Simulation summary

clean W(110), tetrakis(dimethylamido)zirconium adsorbed on a full inhibitor layer of butanethiol (bound by BuSH → C4H9S* + ½ H2; 6.1 per nm²), in-plane cell area 1.48 nm², pressure of the gas 10 Pa
functional: transition-state theory on optB88-vdW//r²SCAN+rVV10
remark: not checked against measurements; with estimated vibrations
log10 of the equilibrium fractional coverage by the intact molecule, ignoring reactions (250 °C): -9.4

clean Cu(111), bis(cyclopentadienyl)dimethylhafnium adsorbed on a full inhibitor layer of aniline (bound by aniline → C6H6N* + ½ H2; 5.4 per nm²), in-plane cell area 1.48 nm², pressure of the gas 10 Pa
functional: transition-state theory on optB88-vdW//r²SCAN+rVV10
remark: not checked against measurements; with estimated vibrations
log10 of the equilibrium fractional coverage by the intact molecule, ignoring reactions (250 °C): -8.5

TiN (100), bare, Co(CO)3(NO) adsorbed on a full inhibitor layer of aniline (bound by aniline → C6H6N* + ½ H2; 4.5 per nm²), in-plane cell area 1.78 nm², pressure of the gas 10 Pa
functional: transition-state theory on optB88-vdW//r²SCAN+rVV10
remark: not checked against measurements; with estimated vibrations
log10 of the equilibrium fractional coverage by the intact molecule, ignoring reactions (250 °C): -9.9

hydroxylated monoclinic HfO2(-111), with 2.3 terminal OH and 2.3 bridging OH per nm², bis(ethylcyclopentadienyl)ruthenium adsorbed on a full inhibitor layer of (dimethylamino)trimethylsilane (bound by SiMe3(NMe2) + H* → SiC3H9* + C2H7N; 3.1 per nm²), 1.31 nm² cell, gas at 10 Pa
functional: transition-state theory on HSE06-D3(BJ)//r²SCAN+rVV10
remark: not checked against measurements; crowded by its periodic images; with estimated vibrations
log10 of the equilibrium fractional coverage by the intact molecule, ignoring reactions (250 °C): -8.1

amorphous SiO2 surface with an OH density of 4.1 nm⁻², bis(hexafluoroacetylacetonato)copper adsorbed on a full inhibitor layer of (dimethylamino)trimethylsilane (bound by SiMe3(NMe2) + H* → SiC3H9* + C2H7N; 2.8 per nm²), in-plane cell area 1.45 nm², pressure of the gas 10 Pa
functional: transition-state theory on HSE06-D3(BJ)//r²SCAN+rVV10
remark: not checked against measurements; crowded by its periodic images; one patch of a glass that a learned potential made; the slab has a lower form; with estimated vibrations
log10 of the equilibrium fractional coverage by the intact molecule, ignoring reactions (250 °C): -8.4